{"compound": "Ta5B12", "space_group": "R-3m", "method": "r²SCAN", "300 K resistivity of 8-nm-wide square nanowires calculated with the r²SCAN functional [micro-ohm cm]": 34.6}
{"compound": "B2C2Hf3", "space_group": "R-3m", "method": "r²SCAN", "300 K resistivity of 8-nm-wide square nanowires calculated with the r²SCAN functional [micro-ohm cm]": 41.2}
{"compound": "Al6Si2Zn", "space_group": "C2/m", "method": "r²SCAN", "300 K resistivity of 8-nm-wide square nanowires calculated with the r²SCAN functional [micro-ohm cm]": 14.7}
{"compound": "AgBiLi2Nd", "space_group": "P4/nmm", "method": "r²SCAN", "300 K resistivity of 8-nm-wide square nanowires calculated with the r²SCAN functional [micro-ohm cm]": 49.8}